At the r2SCAN+rVV10 level, one CO2 molecule in amorphous SiO2 (at one cell's lowest site, centred 3.17 Å from the nearest atom of the undisturbed glass, closest contact O to O 3.04 Å, at rest) (remark: a learned potential made the glass) shows a net molecular charge (Bader) of -0.01 e, a maximum bond length in the molecule of 1.171 Å, a displacement of the most displaced atom of the amorphous host of 0.05 Å and a strain energy stored in the glass of 0.01 eV.